Simulation summary

- Mg3Hf2TaN6 (space group C2/m), neutral Hf-on-Mg antisite (site 1 of 2), 36-atom cell: r2SCAN meta-GGA mean outward shift of the defect site's first shell of neighbours -0.023 Å, largest shift of a host atom 0.111 Å
- BaSbAsO6 (space group P312), (11-20) surface, 7.7 Å film: DFT-LDA (remark: doubtful: it includes the strain energy of another functional's geometry) surface energy 1.20 J/m2